adsorbate-free (100) surface of Si0.5Ge0.5 with p(2×2)-ordered tilted dimers, Cl atom (bonded to Ta; Cl-Ta 2.31 Å; one of 3 alike) of intact adsorbed TaCl5, adsorbate coverage of 0.82 per nm² by r2SCAN ΔSCF on r2SCAN+rVV10 geometries (remark: not checked against measurements; one random arrangement of the alloy; partly dissociated, with a bond stretched by over 18%) => initial-state Cl 2p3/2 core-level shift vs. Cl bonded to Ta in gas-phase TaCl5, averaged over 5 such atoms -0.04 eV
HfO2 (space group #29), vacancy-Y pair (VO–YHf), ground-state configuration in each charge state by DFT-HSE06 (remark: the supercell may bias an open shell's anisotropy; not checked against measurements) => change in defect formation energy at -1.5% volumetric strain under hydrostatic deformation, charge state 0 85 meV, change in defect formation energy at +1.5% volumetric strain under hydrostatic deformation, charge state 0 -87 meV, strain-induced shift in formation energy under -2% in-plane biaxial strain on (001), charge state q = 0 86 meV, strain-induced shift in formation energy under +2% in-plane biaxial strain on (001), charge state q = 0 -118 meV, ΔE^f (q = 0, σ ∥ [100], ε = -1%) 14 meV, ΔE^f (q = 0, σ ∥ [100], ε = +1%) -16 meV
amorphous In-Zn oxide (In:Zn = 2:1), O atom (bonded to 4 In; 2.90 Å from the defect) at an O vacancy holding two H (charge 0; as two H on metals; the missing O was bonded to 4 In; nearest metals In at 1.9 Å, In at 2.1 Å, In at 2.4 Å, In at 2.6 Å and In at 3.4 Å) by DFT-r2SCAN (remark: such values missed their lab check; a learned potential made the glass) => ¹⁷O C_Q -2.78 MHz, quadrupolar asymmetry 0.79
4H-SiC, H-Ga pair (H(i)–Ga(Si)), 4H polytype, charge -1, spin 1/2, on the quasi-cubic site of Si, about Cs symmetry, nucleus: Si with 4 C at 1.85 to 1.90 Å, 3.9 Å from the atom with the most spin, mean of 2 alike by PBEsol on HSE06 geometries (remark: this charge is never the stable one) => net unpaired spin inside the atomic Voronoi polyhedron 0.019 electrons
SiO2 (space group P3121), cleavage on the (01-11) plane, α-quartz structure, cut between atomic planes 0.94 Å apart, with O outermost on both sides by PBEsol on rescaled r2SCAN geometries (remark: not checked against measurements; the slab may have begun to change phase, so it may depend on the thickness; the clean faces are a reconstruction, which may need heat to form; may depend on the slab's thickness; the indices depend on the axes' setting, which may be turned 180° about c from the usual one) => Griffith work of fracture after relaxation in a 1×1 in-plane cell (both fracture surfaces together) 2.05 J/m2
HfZrO4 (space group Pc), N on O's site next to Sc on Hf's site, polar orthorhombic phase, Hf and Zr in alternate (001) planes, charge 0, on the O site with 2 Hf at 2.04 to 2.13 Å and 1 Zr at 2.17 Å by DFT-r2SCAN => QTAIM charge of a single Hf atom 3.0 Å away from the defect centre 2.61 e, average Bader charge of 2 O atoms 3.1 Å from the defect center -1.31 e, QTAIM charge of a single Zr atom 3.3 Å away from the defect centre 2.66 e, QTAIM charge of a single O atom 3.4 Å away from the defect centre -1.35 e, QTAIM charge of a single O atom 3.5 Å away from the defect centre -1.33 e, QTAIM charge of a single O atom 3.7 Å away from the defect centre -1.33 e
clean Al(110) surface after addition of 4.4 Cl/nm², recoil ejection of Cl from the surface, PKA: outermost Cl with 1 Cl–Al bond to the surface, E_PKA = 4.973 eV, direction: outward normal, cell: 0.90 nm², temperature: 0 K, one trajectory by r2SCAN molecular dynamics => maximum attractive force on the departing Cl atom 2.20 eV/Å, outward z-displacement of Cl at max. force 0.51 Å, polar angle of the outgoing velocity as the Cl comes free 0 deg, tangential kinetic energy of the chlorine atom as it breaks free of the surface 0.00 eV, Ek(slab) when the Cl gets clear of the surface 0.07 eV, maximum substrate atom displacement at the moment of Cl escape 1.01 Å
a free-standing (111) film of 6 cation layers cut from polar orthorhombic (Pca21) ZrO2, polar axis c, with 1 × (OH⁻ added on the positive face and H⁺ added on the negative face), doped with 1 Al for Zr and 1 interstitial H per 46 Å² cell, dopants in the outermost cation layer at the polarization's positive face by r2SCAN+rVV10 (remark: not checked against measurements; sensitive to the arrangement of H; the k-mesh can miss a band edge) => IE (positive polar face) 7.02 eV, VBM depth below the vacuum level of the negative polar face 6.31 eV, P+ surface electron affinity 2.76 eV, depth of the conduction band minimum below the vacuum level of the negative polar face 2.04 eV, theoretical Eg (counting any surface states) 4.27 eV
hexagonal GaN, Sn-Cd pair (SnGa–CdGa), ground-state configuration in each charge state by DD-r2SCAN (remark: not checked against measurements) => lowest principal value of the force dipole tensor at defect charge q = 0 (positive when it dilates the crystal) 18.2 eV, median of the three elastic dipole tensor eigenvalues for the defect with charge 0 (positive when the crystal tends to expand) 19.5 eV, largest eigenvalue of the defect force-dipole tensor at charge 0 (positive when the defect expands the lattice) 19.7 eV
the reaction Si3H8* → SiH3SiH2SiH2* + H* on Ni/Si-terminated NiSi(111) precovered with 1.9 dmap per nm², 1.54 nm² cell, dmap: 1-dimethylamino-2-propoxide by optB88-vdW//rev-vdW-DF2 (remark: the same calculation in rev-vdW-DF2 missed its lab check on clean surfaces' barriers; an adsorbed state may be short-lived; it may split as it lands; the layer has a lower arrangement that the search missed; getting through the layer probably has a higher barrier; no saddle, as the path falls straight to the products) => E_max(proposed path) − E(adsorbed reactant) 0.47 eV
loss of one H from BH2OC(CF3)(CHC(CF3)(O))* to form BHOC(CF3)(CHC(CF3)(O))* and H* on rhodium (100) by harmonic transition-state theory on rev-vdW-DF2 (remark: this method missed its lab check on barriers) => log10 of the backward rate constant in site⁻¹ s⁻¹ at 300 °C and unit coverages 7.9, log₁₀ of the surface reaction probability per collision from the gas phase at 300 °C 0.0
amorphous In-Ga-Zn-O (In:Ga:Zn = 1:4:1), O atom (neighbours Ga at 1.85 Å (which has 4 O), Zn at 1.89 Å (4 O), In at 2.05 Å (5 O); 3.82 Å from the defect) at an O vacancy (charge +2; the missing O was bonded to 1 In and 2 Ga; nearest metals Ga at 1.7 Å, Ga at 2.1 Å, In at 2.8 Å, Zn at 3.0 Å and Ga at 3.4 Å) by r2SCAN with half a core hole (remark: such values missed their lab check; a learned potential made the glass) => O K-edge onset energy relative to that of the same atom in the defect-free cell -0.86 eV, O K-edge XAS centroid shift vs. the same atom in the defect-free structure 0.09 eV
Mg in place of Ga at the 180° domain wall on (11-20) in wurtzite GaN, the armchair inversion boundary, charge -1, one defect per 114 Å² of wall by PBEsol on r2SCAN+rVV10 geometries (remark: not checked against measurements; uncorrected for its images' field, which can attract the wall) => defect-to-DW binding energy (positive means attraction) 0.030 eV, absolute domain-to-domain energy difference of the defect 0.000 eV
amorphous In-Ga oxide (In:Ga = 3:1), O atom (bonded to 3 In and 1 Ga; 3.12 Å from the defect) at an O vacancy holding two H (charge +2; as one H on metal and a hydroxyl; the missing O was bonded to 2 In and 2 Ga; nearest metals Ga at 1.8 Å, In at 2.4 Å, Ga at 2.4 Å, In at 2.4 Å and Ga at 3.4 Å) by DFT-r2SCAN (remark: not checked against measurements; a learned potential made the glass; without the cell's charged background, about 0.2 eV higher per unit of positive charge; with the core hole its sign may differ) => initial-state ΔBE(O 1s) vs. the O mean in the defect-free film 0.44 eV, initial-state O 1s core-level binding energy shift relative to the same atom in the defect-free structure 0.08 eV
TiAl3 (space group #139), vacancy-assisted Os migration, Os substituting for Al together with an Al vacancy as the initial state, whose lowest-energy solute-vacancy complex places Os on an Ti site by DFT-r2SCAN => Bader charge on Os at the saddle point -2.74 e, transition-state osmium magnetic moment 0 μ_B, relaxation volume at the saddle point -8.3 Å^3, shortest Os–Ti separation in the transition-state geometry 2.56 Å, shortest Os–Al separation in the transition-state geometry 2.58 Å
bixbyite In2O3 (space group Ia-3), P on O's site, charge +3, P relaxed off the site, like an interstitial beside a vacancy, no free-carrier scattering, 1e20 defects/cm³ by HSE06 (partly with r2SCAN force constants) + T-matrix and Boltzmann transport (remark: the same calculation in r2SCAN missed its lab check on dopants that give free carriers; the defect's scattering is probably a little low) => κL (300 K, defect IFC perturbation only) 7.74 W m-1 K-1
amorphous In-Ga-Zn oxide (In:Ga:Zn = 4:1:1), In atom (bonded to 6 O; 3.79 Å from the defect) at an O vacancy (charge 0; the missing O was bonded to 3 In; nearest metals In at 1.5 Å, In at 2.3 Å, In at 2.8 Å, In at 3.8 Å and In at 3.9 Å) by LAK on r2SCAN geometries (remark: such values missed their lab check, which had only other elements; a learned potential made the glass; includes a lasting rearrangement of the glass; the sign means little, as η is near 1) => ¹¹⁵In quadrupole coupling C_Q (eQV_zz/h) 190 MHz
TiF4 coadsorbed with a pre-existing N(CH3)2 adlayer (3.7 per nm²) on Si-terminated C54-TiSi2(111), 1.36 nm² of surface per periodic cell by rev-vdW-DF2 => total net Bader charge summed over the adsorbate atoms -0.24 e, ΔWF on adsorption 0.64 eV, ω_max of the adsorbate (harmonic) 735 cm^-1
pristine Cu(100), ordered monolayer of the alcohol C4H10O (R-OH → RO* + ½ H2, R = butyl), surface density 4.51 molecules per nm², 2 in each cell by optB88-vdW on rev-vdW-DF2 geometries (remark: not checked against measurements; noisy by about 0.05 eV) => substrate workfunction (WF) before SAM deposition 4.83 eV
HBr/Ni(100), clean surface, intact molecule, surface coverage 1.04 nm^-2 by r2SCAN+rVV10 (remark: at best metastable, as a reacted form is lower in r2SCAN+rVV10) => surface deformation energy 0.05 eV, distortion energy of the adsorbate, E_dist,ads 0.01 eV, adsorbate-slab interaction energy, excluding deformation energies -0.62 eV, E_ads,nl (nonlocal dispersion part of the adsorption energy) -0.20 eV, change in zero-point vibrational energy on adsorption 0.01 eV, ω_max of the adsorbate (harmonic) 2354 cm^-1
β-Si3N4(0001) carrying 6.0 F nm⁻² and 6.0 NH nm⁻², Cl atom (bonded to Al; one of 3 alike) of intact adsorbed AlCl3, adsorbate coverage of 0.67 per nm² by PBEsol ΔSCF on r2SCAN+rVV10 geometries (remark: its lab check passed, but had no case like this) => EB(Cl 2p3/2) (adsorbate-free surface E_vac = 0, calibrated to one experimental line) 204.62 eV
single Mn atom adsorbed on the distorted bare (100) surface of cubic TaN by rev-vdW-DF2 (remark: a soft, vacancy-free slab, unlike the real crystal) => shortest distance to an N atom at the most stable adsorption site 1.91 Å, adsorption height at the most stable site, measured from the clean surface's topmost atom 1.41 Å, Bader charge at the most stable site 0.15 e, abs(ms) of the adatom from Hirshfeld partitioning, lowest-energy adsorption site 3.81 μ_B
non-polar orthorhombic (Pbcn) HfO2 with N on 3.12% of the anion sites and F on 3.12% of the anion sites, Hf32O60N2F2 supercell, cell shape and volume relaxed to zero stress by DFT-PBEsol (remark: not checked against measurements) => theoretical Eg (counting any defect levels) 4.06 eV
atomic Cl adsorbed on Al/Rh-terminated RhAl(110) precovered with 5.9 AlCl per nm², 1.01 nm² of surface per periodic cell by rev-vdW-DF2 (remark: an adsorbed state may be short-lived) => total net Bader charge summed over the adsorbate atoms -0.69 e, ΔWF on adsorption -0.01 eV, ω_max of the adsorbate (harmonic) 197 cm^-1
OsAl (space group #221), vacancy-assisted Cd migration, occupying the Os lattice site, associated with a missing Os atom by PBEsol on r2SCAN geometries (remark: not checked against measurements) => vacancy–solute binding energy, positive for attraction 0.26 eV
H-terminated Si(100)-(2×1) (one H per dimer atom), etch step (*Si)2(*SiH)Si• + HBr(g) → (*Si)2(*SiH)SiBr + H(g) (the dangling bond taking Br from HBr), computational cell spanning 1.18 nm² in the surface plane by transition-state theory on HSE06-D3(BJ)//r2SCAN+rVV10 (remark: this method missed its lab check on barriers; semilocal DFT tends to lower or remove radicals' barriers) => common logarithm of the rate in s⁻¹ per empty site for crossing the barrier from the gas at 1 Torr and 25 °C 0.2, common logarithm of the rate in s⁻¹ per empty site for crossing the barrier from the gas at 1 Torr and 250 °C 1.9, common logarithm of the rate in s⁻¹ per empty site for crossing the barrier from the gas at 1 Torr and 600 °C 3.0, base-10 logarithm of the first-order rate constant in s⁻¹ for reaction of the adsorbed reactant at 25 °C 4.3, base-10 logarithm of the first-order rate constant in s⁻¹ for reaction of the adsorbed reactant at 250 °C 8.4, base-10 logarithm of the first-order rate constant in s⁻¹ for reaction of the adsorbed reactant at 600 °C 10.6
a bilayer of SnSSe (S-Sn-Se from the bottom) on SnSe2 in AbC BaC stacking, sites lettered from the bottom, anions in capitals, strained to a common lattice by rev-vdW-DF2 with spin-orbit coupling (remark: not checked against measurements) => E_VBM(Γ) − E_vac (top side) -5.835 eV, contribution of layer 1 from the bottom to the valence band maximum 99 %, contribution of layer 2 from the bottom to the valence band maximum 1 %, CBM at M vs. vacuum (top surface) -5.415 eV, CBM weight on layer 1 from the bottom 44 %, CBM weight on layer 2 from the bottom 56 %
the reaction SiH4* → SiH3* + H* on Si-terminated NiSi2(111) precovered with 7.8 CO per nm², 1.15 nm² cell by harmonic transition-state theory on optB88-vdW//rev-vdW-DF2 (remark: the same calculation in rev-vdW-DF2 missed its lab check on clean surfaces' barriers; the surface itself rearranges; the layer rearranges into a lower form than its reference; an adsorbed state may be short-lived; the layer has a lower arrangement that the search missed; counts from the reactant's rearranged layer; the top may be too high, as its layer is in a higher form than the reactant's; the layer is metastable; only an estimate, as no saddle converged) => log10 of the forward rate constant in s⁻¹ at 200 °C 5.1, log10 of the forward rate constant in s⁻¹ at 300 °C 6.3, log10 of the forward rate constant in s⁻¹ at 400 °C 7.2
adsorbed CH3C(C)CH splitting into adsorbed CH3CC and CH on θ-CuAl2(101) (Al/Cu-terminated) by rev-vdW-DF2 (remark: this method missed its lab check) => reaction barrier measured from the adsorbed reactant 1.57 eV
dissociation of adsorbed RuCl2(CO)3 into RuCl(CO)3* and Cl* on the Ru/Si-terminated (110) surface of CsCl-type RuSi at a Cl precoverage of 5.1 nm⁻², 0.97 nm² of surface per periodic cell by harmonic transition-state theory on rev-vdW-DF2 (remark: this method missed its lab check on clean surfaces' barriers; the surface itself rearranges; the layer rearranges into a higher form than its reference, and a lower one may exist; may be too fast, as any rise to the separated fragments isn't counted) => log10(reaction probability per collision from the gas) at 300 °C, site blocking by the layer ignored 0.0
Ta2N (space group #162), P(i) migration, P replacing N at rest, the N atom expelled, D along [001] (slowest direction) by r2SCAN + harmonic transition-state theory (remark: not checked against measurements; the lowest interstitial has a host atom off its site, which may take a high barrier to reach; in the undisturbed crystal it would dissolve less, bind to vacancies more strongly and perhaps move faster; one saddle of the network is mostly a move of host atoms, with an assumed prefactor; reaching this path from the most stable site may cost more) => log₁₀ D (D in m²/s) at 100 °C -51.0, log₁₀ D (D in m²/s) at 400 °C -31.2, log₁₀ D (D in m²/s) at 800 °C -22.0, effective activation energy of diffusivity, −kB d(ln D)/d(1/T), at 400 °C 3.30 eV, log10 of the diffusion pre-exponential factor D0 (m²/s) at 400 °C -6.5
first TS on the Al–O cleavage pathway for F⁻ attack on the Al2O3 model cluster AlCl2(H2O)-OAl(OH)2(H2O) in aqueous solution, 3 further explicit waters, etchant at 1 mol/L, a path on which the metal first binds the new group; at this point: Al-F forms and H transfer by ωB97M-V/SMD//B3LYP-D4 => WBI of the Al–O bond to the leaving group 0.42, central Al atomic charge (IAO) 1.21 e, IAO partial charge of the leaving oxygen atom -0.88 e, WBI of the forming Al–F bond 0.13